DFT results

* GaAlO3 [Pna21]: r²SCAN density ρ 5.00 g cm⁻³, formation energy ΔEcp relative to the most competing phases 27 meV per atom, cohesion energy 5.66 eV atom⁻¹